Computed values

Task: estimate the ωB97M-V/SMD//B3LYP-D4 with no outer waters result for the aqueous conversion of [Ti(C6H5O7)(OH)(H2O)2] (distorted octahedral, singlet, ligand bound by 1 alcohol O and 2 carboxyl O, protonated at carboxyl O) to [Ti(C6H6O7)(OH)2(H2O)2] (octahedral, singlet, ligand bound by 1 alcohol O and 1 carboxyl O, protonated at carboxyl O ×2) (balanced by liquid water; ligand, in any protonation state: citrate) (remark: not checked against measurements).
Answer: standard Gibbs energy change at 25 °C 18.7 kJ/mol

Task: estimate the ωB97M-V/SMD//B3LYP-D4 with no outer waters result for the aqueous conversion of [Ti(C6H4O2)2(H2O)2] (distorted octahedral, singlet, ligand bound by 4 phenolic O) to [Ti(C6H4O2)(C6H5O2)(OH)(H2O)2] (octahedral, singlet, ligand bound by 3 phenolic O, protonated at phenolic O) (balanced by liquid water; ligand, in any protonation state: catecholate) (remark: not checked against measurements).
Answer: standard Gibbs energy change at 25 °C 9.6 kJ/mol

Task: estimate the ωB97M-V/SMD//B3LYP-D4 with no outer waters result for the aqueous conversion of [In(CH2N5)(CH3N5)(OH)(H2O)3]⁺ (octahedral, singlet, ligand bound by 2 ring N, protonated at ring N) to [In(CH3N5)2(OH)2(H2O)2]⁺ (octahedral, singlet, ligand bound by 2 ring N, protonated at ring N ×2) (balanced by liquid water; ligand, in any protonation state: 5-aminotetrazolate) (remark: not checked against measurements).
Answer: standard Gibbs energy change at 25 °C 0.7 kJ/mol

Task: estimate the ωB97M-V/SMD//B3LYP-D4 with 12 explicit outer waters and a learned potential's vibrations result for the aqueous conversion of [Ti(C6H5O7)(OH)(H2O)2] (octahedral, singlet, ligand bound by 1 alcohol O and 2 carboxyl O, protonated at carboxyl O) to [Ti(C6H6O7)(OH)2(H2O)2] (octahedral, singlet, ligand bound by 1 alcohol O and 1 carboxyl O, protonated at carboxyl O ×2) (balanced by liquid water; ligand, in any protonation state: citrate) (remark: not checked against measurements; unsure by about 10 kJ/mol).
Answer: standard Gibbs energy change at 25 °C 5.0 kJ/mol